{"formula": "HfO2", "sg": "Pca21", "case": "Mg on Hf's site next to Zr on Hf's site, in its lowest form at each charge", "xc": "r2SCAN", "remark": "its two charges lie on unlike sites or axes; not checked against measurements", "trap level Et − Ev (0/2-) [eV]": 0.51, "d(ET − EV)/dp, 0/-2 level [meV/GPa]": 0, "d(EC − ET)/dp, 0/-2 level [meV/GPa]": 11}
{"formula": "ordered Ga0.5Al0.5Sb", "sg": "P-4m2", "case": "tellurium at the antimony position (Te_Sb), an ordered alloy", "xc": "DD-RSH-CAM + a hydrogenic model with r2SCAN's band mass", "remark": "spin-orbit coupling matters here, and is left out; this method missed its lab check", "trap level Et − Ev (+/0) [eV]": 1.15, "donor ionization energy (+/0) [eV]": 0.01}
{"formula": "HfSiO4", "sg": "I41/amd", "case": "vanadium (V, which isn't a vacancy) on Hf's site", "xc": "DD-RSH-CAM", "remark": "less sure for a partly filled d or f shell; this method missed its lab check", "trap level Et − Ev (+/0) [eV]": 1.13, "donor ionization energy (+/0) [eV]": 7.77, "acceptor ionization energy (0/-) [eV]": 2.70, "trap depth Ec − Et (0/-) [eV]": 6.19, "trap level Et − Ev (-/2-) [eV]": 5.98, "trap depth Ec − Et (-/2-) [eV]": 2.92}
{"formula": "beta-Ga2O3", "sg": "C2/m", "case": "hafnium-magnesium pair (Hf_Ga–Mg_Ga), in its lowest form at each charge", "xc": "HSE06", "remark": "not checked against measurements", "trap level Et − Ev (+/0) [eV]": 0.49, "d(ET − EV)/dp, +1/0 level [meV/GPa]": -8, "d(EC − ET)/dp, +1/0 level [meV/GPa]": 54}
{"formula": "sapphire (Al2O3)", "case": "silicon at the oxygen position (Si_O)", "xc": "DD-RSH-CAM", "remark": "an unsure finite-size correction; the host's gap may be too wide", "trap level Et − Ev (6+/4+) [eV]": 3.21, "trap depth Ec − Et (6+/4+) [eV]": 6.78}
{"formula": "cubic O3Sc2", "sg": "Ia-3", "case": "nitrogen-vacancy pair (N_O–v_Sc), in its lowest form at each charge", "xc": "HSE06", "remark": "its two charges lie on unlike sites or axes; not checked against measurements", "trap level Et − Ev (4+/2+) [eV]": 1.08}
{"formula": "BiSbTe3", "sg": "P2/m", "case": "silicon at the antimony position (Si_Sb), an ordered alloy", "xc": "HSE06", "remark": "an unsure finite-size correction; spin-orbit coupling matters here, and is left out; this method missed its lab check", "trap level Et − Ev (+/-) [eV]": 0.18, "trap depth Ec − Et (+/-) [eV]": 0.45}
{"formula": "wurtzite CdS", "sg": "P63mc", "case": "Au on Cd's site", "xc": "HSE06", "remark": "spin-orbit coupling matters here, and is left out; less sure for a partly filled d or f shell; a lower state may be missing", "acceptor ionization energy (0/-) [eV]": 0.91, "trap depth Ec − Et (0/-) [eV]": 1.31}
{"formula": "MgO", "sg": "Fm-3m", "case": "gold at the magnesium position (Au_Mg), net spin 1 μB at charge 0 and 0 μB at charge -1", "xc": "r2SCAN", "remark": "this method missed its lab check", "acceptor ionization energy (0/-) [eV]": 2.77, "trap depth Ec − Et (0/-) [eV]": 2.92}
{"formula": "an adatom of As on free-standing monolayer 2H-MoS2", "xc": "rev-vdW-DF2", "remark": "the same atoms are lower as another defect; such values missed their lab check", "trap level Et − Ev (+/0) [eV]": 0.34, "donor ionization energy (+/0) [eV]": 1.39, "Fermi-level position of the +1/0 charge-state transition, with the vacuum level as zero [eV]": -5.82, "acceptor ionization energy (0/-) [eV]": 1.58, "trap depth Ec − Et (0/-) [eV]": 0.14, "Fermi-level position of the 0/-1 charge-state transition, with the vacuum level as zero [eV]": -4.58}
{"formula": "ordered Hf0.5Zr0.5O2", "sg": "Cmmm", "case": "rhenium at the hafnium position (Re_Hf)", "xc": "r2SCAN with HSE06 band edges", "remark": "spin-orbit coupling matters here, and is left out; less sure for a partly filled d or f shell; a charge may not be stable; the host's gap may be too narrow", "trap level Et − Ev (-/2-) [eV]": 4.74, "trap depth Ec − Et (-/2-) [eV]": 0.56}
{"formula": "4H-CSi", "case": "phosphorus-sulfur pair (P_Si–S_C), in its lowest form at each charge", "xc": "DD-r2SCAN", "remark": "the pair may not be bound; not checked against measurements", "trap level Et − Ev (2+/+) [eV]": 1.53, "d(ET − EV)/dp, +2/+1 level [meV/GPa]": 5, "d(EC − ET)/dp, +2/+1 level [meV/GPa]": -2}